orthorhombic BaAg$_2$ZnAl (space group Imm2, no. 44) was studied in DFT-r2SCAN, where its energy of formation equals -0.20 eV per atom.
tetragonal V$_5$Zn$_2$ (space group I4/mmm, no. 139) was studied in DFT-r2SCAN, where its energy of formation equals -0.03 eV per atom.
Within DFT-r2SCAN, monoclinic CsKAgF$_6$ (space group C2, no. 5) is found to have an energy of formation of -1.97 eV per atom.
Within r²SCAN+rVV10, orthorhombic RaYAgTe$_3$ (space group Cmcm, no. 63) is found to have an energy of formation of -1.47 eV per atom.
Within DFT-r2SCAN, monoclinic Rh$_2$Al$_8$Ge (space group C2/m, no. 12) is found to have an energy of formation of -0.43 eV per atom.
Within r²SCAN+rVV10, orthorhombic RbLaMgSe$_3$ (space group Cmcm, no. 63) is found to have an energy of formation of -1.83 eV per atom.
Within DFT-r2SCAN, tetragonal Sr$_2$Mg (space group I4/mmm, no. 139) is found to have an energy of formation of -0.03 eV per atom.
Within DFT-r2SCAN, Sc3FeGa3Ge2 (space group P-62m) is found to have an energy of formation of -0.63 eV per atom.